Calculated properties

Li2Mn(SO4)2(011) surface (No. 14), terminated by O over Li, O, S and O, from the bulk band edges by hybrid DFT (HSE06) -> electron affinity 1.6 eV
YCuSe2 (No. 10), missing copper atom, growth conditions giving the lowest defect formation energy by r2SCAN with HSE06 band edges -> formation energy with Fermi level in mid gap 0.05 eV
cubic perovskite SrNbO3 (Pm-3m), (210) surface, ending in half a plane of SrO over NbO2 by DFT (r2SCAN) -> outer atoms move out from slab middle (Sr) -0.18 Å, outer atoms move out from slab middle (O) -0.20 Å
Ca(SCN)2 (C2/c), La on Ca's site by r2SCAN with HSE06 band edges (remark: further charges may be stable) -> transition level above valence band (+1/-1) 3.41 eV, transition level below conduction band (+1/-1) 1.19 eV
LiSi2N3 (Cmc21), Si on Li's site by hybrid DFT (HSE06) (remark: further charges may be stable) -> transition level above valence band (-1/-2) 4.53 eV, transition level below conduction band (-1/-2) 1.97 eV, transition level above valence band (-2/-3) 5.50 eV, transition level below conduction band (-2/-3) 1.00 eV
ordered Ba0.5Sr0.5Ni2Ge(10-11) surface (No. 187), terminated by half a layer of Ni over Ni and Sr by DFT (r2SCAN) -> work function 3.2 eV
CaGa4O7(100) surface (No. 15), terminated by O over Ga by DFT (r2SCAN) -> outer atoms move out from slab middle (O) -0.09 Å
CaMo6S8 (R-3) by DFT (r2SCAN) -> volume 19 Å³/atom
ScIn(BO3)2 (No. 148), nitrogen substituting for oxygen, growth conditions giving the lowest defect formation energy by r2SCAN with HSE06 band edges (remark: further charges may be stable) -> formation energy with Fermi level at valence band top (charge 0) 2.60 eV, formation energy with Fermi level at valence band top (charge -1) 5.40 eV
ordered SrSe0.25S0.75(201) surface (No. 12), terminated by half a layer of Se over Sr by r2SCAN+rVV10 -> filled surface states above valence top 0.54 eV, tensile surface stress averaged over directions 0.4 N/m
Ba3Sb2O6(001) surface (No. 2), terminated by Ba over Sb by DFT (r2SCAN) -> computed gap at face 3.17 eV
Sr2Sn (No. 62), tin self-interstitial by DD-RSH-CAM -> transition level above valence band (-1/-2) 0.55 eV, transition level below conduction band (-1/-2) 0.01 eV